Relaxed structures from a DFT study of these cases:
- the reaction Mg* + F* + CH4(g) → Mg(CH3)* + HF(g) at a top Mg atom (originally bonded to 3 O and 3 F) on fluorinated MgO(111), with 13.1 F per nm²
- the reaction Mg(CH3)* + F* → Mg vacancy + MgF(CH3)(g) at a top Mg atom (originally bonded to 3 O and 3 F) on fluorinated MgO(111), with 13.1 F per nm²
- the reaction Mg* + 2 F* → Mg vacancy + MgF2(g) at a top Mg atom (originally bonded to 3 O and 3 F) on fluorinated MgO(111), with 13.1 F per nm²
- the reaction Mg* + 2 F* + CH4(g) → Mg vacancy + MgF(CH3)(g) + HF(g) at a top Mg atom (originally bonded to 3 O and 3 F) on fluorinated MgO(111), with 13.1 F per nm²
- the reaction Mg* + F* + Al(CH3)3(g) → Mg(CH3)* + AlF(CH3)2(g) at a top Mg atom (originally bonded to 3 O and 3 F) on fluorinated MgO(111), with 13.1 F per nm²
- the reaction Mg* + 2 F* + Al(CH3)3(g) → Mg vacancy + MgF(CH3)(g) + AlF(CH3)2(g) at a top Mg atom (originally bonded to 3 O and 3 F) on fluorinated MgO(111), with 13.1 F per nm²
- a top Mg atom (originally bonded to 3 O and 3 F) carrying 1 CH3 (the surface has 1 F fewer) on fluorinated MgO(111), with 13.1 F per nm²

They can include metastable forms and reference structures, such as a clean host or a free molecule. Learned potentials proposed many of the starting structures, and made any amorphous part.

A slab (CF31H3Mg48O32), relaxed in r2SCAN+rVV10 with the first 32 atoms held:
115
Lattice="11.8655 0 0 -5.9328 10.2758 0 0 0 27.5" pbc="T T F"
F -0.003 1.714 6
F 2.963 1.714 6
F 5.93 1.714 6
F 8.896 1.714 6
F -1.486 4.283 6
F 1.48 4.283 6
F 4.447 4.283 6
F 7.413 4.283 6
F -2.969 6.852 6
F -0.003 6.852 6
F 2.963 6.852 6
F 5.93 6.852 6
F -4.452 9.421 6
F -1.486 9.421 6
F 1.48 9.421 6
F 4.447 9.421 6
Mg 2.963 0.002 6.96
Mg 5.93 0.002 6.96
Mg 8.896 0.002 6.96
Mg 11.863 0.002 6.96
Mg 1.48 2.571 6.96
Mg 4.447 2.571 6.96
Mg 7.413 2.571 6.96
Mg 10.379 2.571 6.96
Mg -0.003 5.14 6.96
Mg 2.963 5.14 6.96
Mg 5.93 5.14 6.96
Mg 8.896 5.14 6.96
Mg -1.486 7.708 6.96
Mg 1.48 7.708 6.96
Mg 4.447 7.708 6.96
Mg 7.413 7.708 6.96
O 1.48 0.858 8.174
O 4.447 0.858 8.174
O 7.413 0.857 8.176
O 10.379 0.858 8.175
O -0.003 3.427 8.176
O 2.963 3.43 8.178
O 5.93 3.428 8.176
O 8.896 3.427 8.175
O -1.486 5.996 8.176
O 1.481 5.997 8.179
O 4.445 5.997 8.179
O 7.412 5.996 8.175
O -2.97 8.565 8.174
O -0.001 8.563 8.178
O 2.964 8.564 8.179
O 5.928 8.563 8.178
Mg -0.002 1.714 9.384
Mg 2.964 1.715 9.385
Mg 5.929 1.713 9.384
Mg 8.896 1.713 9.385
Mg -1.486 4.283 9.385
Mg 1.479 4.286 9.392
Mg 4.448 4.286 9.392
Mg 7.412 4.283 9.385
Mg 5.928 6.85 9.392
Mg -2.97 6.853 9.385
Mg -0.002 6.85 9.391
Mg 2.963 6.852 9.393
Mg -4.453 9.421 9.385
Mg -1.486 9.421 9.386
Mg 1.483 9.421 9.392
Mg 4.444 9.421 9.392
O -0.001 0.002 10.594
O 2.963 0.002 10.596
O 5.929 0.001 10.595
O 8.897 0 10.601
O 1.481 2.57 10.595
O 4.446 2.568 10.594
O 7.414 2.57 10.595
O 10.379 2.572 10.595
O -0.001 5.141 10.601
O 2.963 5.145 10.614
O 5.928 5.14 10.601
O 8.895 5.138 10.595
O -1.488 7.71 10.594
O 1.485 7.706 10.614
O 4.442 7.706 10.614
O 7.413 7.709 10.595
Mg 1.48 0.858 11.812
Mg 4.447 0.858 11.812
Mg 7.415 0.859 11.809
Mg 10.379 0.863 11.806
Mg -0.005 3.428 11.808
Mg 2.963 3.422 11.813
Mg 5.934 3.424 11.806
Mg 8.896 3.427 11.812
Mg -1.491 5.993 11.806
Mg 1.499 6.009 11.839
Mg 4.426 6.005 11.839
Mg 7.413 5.993 11.809
Mg 2.966 8.542 11.839
Mg -2.97 8.564 11.812
Mg -0.007 8.567 11.813
Mg 5.934 8.567 11.813
F -0.003 1.717 12.771
F 2.964 1.711 12.775
F 5.932 1.713 12.771
F 8.896 1.716 12.773
F -1.488 4.282 12.774
F 1.473 4.265 12.775
F 4.459 4.255 12.773
F 7.415 4.282 12.774
F -2.972 6.851 12.771
F -0.034 6.856 12.773
F 5.949 6.856 12.775
F -4.449 9.422 12.775
F -1.489 9.423 12.775
F 1.467 9.436 12.775
F 4.466 9.446 12.773
C 2.963 6.852 13.433
H 3.746 6.263 13.927
H 2.061 6.47 13.928
H 3.082 7.825 13.928
